[SCAN+rVV10] tetragonal Gd2Mo3O12, Ta_{Mo} defect (site 1 of 2), substituted fraction x = 1/6 (remark: doubtful: it includes the strain energy of another functional's geometry): substitution energy = 0.4 eV
[N12] TiMo2 [I4/mmm], Zr substituting for Ti, 1 in 9 (remark: doubtful: it includes the strain energy of another functional's geometry): substitution energy = 0.4 eV
[HSE] Au-Cu-Sn compound AuCuSn2 [P3m1], Sb_{Sn} defect (site 1 of 8), substituted fraction x = 1/24: substitution energy = 0.2 eV
[rVV10] WVS3Te [P3m1], P_{S} defect (site 5 of 6), substituted fraction x = 1/18: substitution energy = 1.0 eV
[HSE] Ti4In2C (titanium indium carbide) [I41/amd], Nb_{Ti} defect (13-fold site), substituted fraction x = 1/16: substitution energy = 0.2 eV
[r2SCAN+rVV10] FeSi2 [P4/mmm], Ca substituting for Fe, 1 in 8: substitution energy = 5.2 eV
[SevenNet-0+D3(BJ) (machine-learned potential)] BaTiO3 (barium titanium oxide) [C2221], Gd_{Ba} defect (site 1 of 2), substituted fraction x = 1/6: substitution energy = -0.3 eV
[r²SCAN] mitrofanovite Pt3Te4, Ir_{Pt} defect (next to 3 Pt and 3 Te), substituted fraction x = 1/12: substitution energy = 0.8 eV